First-principles data

Task: estimate the r2SCAN result for Ga4 Mn1 Ru5 (space group P4/mmm).
Answer: elastic stiffness coefficient c13 163.8 GPa, elastic stiffness coefficient c33 338.2 GPa, elastic stiffness coefficient c44 130.0 GPa, highest spin moment of any atom 3.274 μ_B, Poisson's ratio (Hill) 0.284 and v_L (polycrystal) 5.967 km/s

Q: What does PBEsol give for C6 K2 N6 Pt1 (space group P-31m)?
A: The elastic stiffness coefficient c13 is 14.75 GPa, the elastic stiffness coefficient c33 is 21.69 GPa, the elastic stiffness coefficient c44 is 11.40 GPa, the Poisson's ratio (Hill) is 0.340, the v_L (polycrystal) is 3.222 km/s and the transverse acoustic velocity v_T in polycrystalline form is 1.586 km/s.

Task: estimate the PBEsol result for Au5 Pu1 (space group P6/mmm).
Answer: elastic stiffness coefficient c13 99.98 GPa, elastic stiffness coefficient c33 211.5 GPa, elastic stiffness coefficient c44 24.99 GPa, highest spin moment of any atom 5.237 μ_B, Poisson's ratio (Hill) 0.372 and v_L (polycrystal) 3.274 km/s

Q: What does r2SCAN give for hexagonal Laves phase Mn2Co3Ge (space group P63/mmc)?
A: The elastic stiffness coefficient c13 is 83.95 GPa, the elastic stiffness coefficient c33 is 277.7 GPa, the elastic stiffness coefficient c44 is 34.64 GPa, the highest spin moment of any atom is 3.900 μ_B, the Poisson's ratio (Hill) is 0.318 and the v_L (polycrystal) is 5.390 km/s.